GeP2Se6 [R3] by DFT-r2SCAN → ordinary refractive index 3.355, refractive index for polarisation parallel to the c-axis 2.633
KSnAs [P63mc] by r2SCAN and r2SCAN+rVV10 → ordinary refractive index 3.164, refractive index for polarisation parallel to the c-axis 2.493
ordered MgTe0.75Se0.25 [R3m] by DFT-r2SCAN → ordinary refractive index 2.199, refractive index for polarisation parallel to the c-axis 2.197
Ca3La3(BO3)5 [P63mc] by DFT-r2SCAN → ordinary refractive index 1.856, refractive index for polarisation parallel to the c-axis 1.834
MgSnN2 (magnesium tin nitride) [I-42d] by DFT-r2SCAN → ordinary refractive index 2.350, refractive index for polarisation parallel to the c-axis 2.430
melilite-type Be2LiNa2F7 by DFT-r2SCAN → ordinary refractive index 1.335, refractive index for polarisation parallel to the c-axis 1.332
AlGaSe3 [Cc] by DFT-r2SCAN → refractive index for polarisation parallel to the b-axis 2.486, index of refraction (polarization at polar angle 72° from z, azimuth 0° from x) 2.491, refractive index for polarisation parallel to the c-axis 2.543
α-BIBO [C2] by DFT-r2SCAN → refractive index for polarisation parallel to the b-axis 1.756, index of refraction (polarization at polar angle 35° from z, azimuth 0° from x) 1.775, index of refraction (polarization at polar angle 55° from z, azimuth 180° from x) 1.922; vs experiment: refractive index 1.7854 (single crystal, middle principal value)